[DFT (PBE)] Zn₃CdO₄ (Pm3̄m) (remark: doubtful: the cell and its end members may not have kept one structure): enthalpy of mixing ΔH_mix from the Fm3̄m end members CdO and ZnO = 87.95 meV/atom
[DFT (PBEsol)] indium antimonide-IV (Cmcm): DOS within ~0.4 eV of EF = 0.370 states/eV per atom